{"compound": "substitutional Zn on the Zr site in amorphous Ru50Zr50", "system": "arithmetic mean over sites", "method": "r2SCAN meta-GGA", "remark": "a learned potential made the glass", "q_Bader(Zn) [e]": -0.02, "QTAIM atomic volume of Zn [Å³]": 14.9, "Zn magnetic moment [μ_B]": 0, "NN distance around Zn [angstrom]": 2.66}
{"compound": "iridium oxide (IrO2)", "space_group": "P42/mnm", "system": "interstitial Zn diffusion", "method": "r2SCAN meta-GGA", "remark": "a structure wasn't relaxed in its final electronic state", "Bader charge of Zn in the lowest-energy configuration [e]": 1.27, "Zn magnetic moment in the lowest-energy configuration [μ_B]": 0, "defect-induced volume change upon relaxation, lowest-energy state [Å³]": 11.5, "shortest Zn–O interatomic distance in the most stable configuration [angstrom]": 1.95, "shortest Zn–Ir interatomic distance in the most stable configuration [angstrom]": 2.51}
{"compound": "an extra Zn atom in amorphous Ru50Ti50", "system": "relaxed from the largest voids, mean over sites", "method": "r2SCAN meta-GGA", "remark": "a learned potential made the glass", "Bader charge of Zn at the transition state of the easiest hop [e]": -0.29, "Bader volume of Zn at the saddle point of the lowest-barrier hop [Å³]": 14.5, "atomic magnetic moment of Zn at the saddle of the minimum-barrier hop [μ_B]": 0, "Zn nearest-neighbor distance in the transition state of the easiest hop [angstrom]": 2.45}
{"compound": "hydroxylated wurtzite ZnO(10-10) with 3.0 terminal OH, 3.0 bridging OH and 3.0 H2O per nm²", "system": "Zn atom (in C2H5Zn; bonded to C, and to 2 O of the surface) of the adsorbed product of the step O-H* + ZnEt2 → O-ZnEt* + C2H6, areal coverage of 0.75 per square nanometer", "method": "r2SCAN on r2SCAN+rVV10 geometries", "remark": "the product may have lower forms", "ground-state q_Bader(Zn) [e]": 0.99, "Zn Bader charge (core-hole state, incl. hole charge) [e]": 1.55, "screening electrons gained by the adsorbate with the core hole (Bader count, which overstates charge transfer)": 0.25}